Compound	Symmetry	Case	Method	Compression modulus [GPa]
Pu$_{3}$Al intermetallic	Pm-3m, no. 221	-	r2SCAN	60
Cu2ZrAl	P4/mmm	-	r2SCAN	119
Y$_{2}$Fe$_{2}$Co$_{15}$ intermetallic	R-3m, no. 166	-	r2SCAN	158
BaGaBi2	I4/mmm	-	r2SCAN	29
Sc$_{4}$Ag$_{3}$Zn intermetallic	P4/mmm, no. 123	-	PBEsol	90
Ba$_{2}$SnBi$_{2}$ intermetallic	Immm, no. 71	-	r2SCAN+rVV10	36
double perovskite Sr$_{2}$NiUO$_{6}$	-	-	r2SCAN+U	130
Fe4Al3Si	I4/mmm	-	r2SCAN	102
chromium tantalum oxide Cr$_{2}$Ta$_{2}$O$_{11}$	R-3m, no. 166	-	r2SCAN	40
yttrium indium nitride Y$_{3}$InN$_{2}$	P6$_{3}$/mmc, no. 194	-	r2SCAN	107
CaAlSiH	P3m1	-	r2SCAN	58
LiGeF$_{3}$	R3m, no. 160	-	r2SCAN+rVV10	29
cerium niobium oxide Ce$_{6}$NbO$_{12}$	R-3, no. 148	-	r2SCAN	146
V$_{3}$BO$_{6}$	Pnma, no. 62	-	r2SCAN	211
YAl7N8	Cm	-	r2SCAN	188
BaCdSbP	I4/mmm, no. 139	-	r2SCAN+rVV10	48
BiMg2FeO6	R3	-	r2SCAN+U	152
nickel telluride Ni$_{2}$Te	P4/nmm, no. 129	treated as non-magnetic	r2SCAN+rVV10	136
lithium magnesium aluminum hydride LiMgAlH$_{6}$	P321, no. 150	-	r2SCAN+rVV10	48
Rb2TiTeO6	R3	-	r2SCAN+rVV10	77
potassium mercury fluoride K$_{2}$Hg$_{3}$F$_{8}$	C2/m, no. 12	-	r2SCAN	33
CuPt-ordered Ga$_{2}$AsP	R3m, no. 160	-	r2SCAN	80
sodium zirconium nitride NaZr$_{3}$N$_{4}$	R-3m, no. 166	-	r2SCAN	157
1T-ZrTe2	P-3m1	-	r2SCAN+D4	24
Cu2ZnGeTe2S2	P21212	-	r2SCAN+rVV10	67
BaZn$_{3}$Al$_{2}$ intermetallic	P6/mmm, no. 191	-	r2SCAN	56
1T-TiSe$_{2}$	-	-	r2SCAN+rVV10	36
scandium titanium boride ScTiB$_{4}$	P6/mmm, no. 191	-	r2SCAN+rVV10	228
NaNd(CO$_{3}$)$_{2}$	Pmc2$_{1}$, no. 26	-	r2SCAN+rVV10	88
thulium nickel silicide TmNiSi$_{2}$	Cmcm, no. 63	-	r2SCAN	138
Y$_{2}$Rh$_{3}$In intermetallic	P-3m1, no. 164	-	r2SCAN	131
Sr$_{3}$Al$_{2}$Sn$_{4}$ intermetallic	C2/m, no. 12	-	r2SCAN	41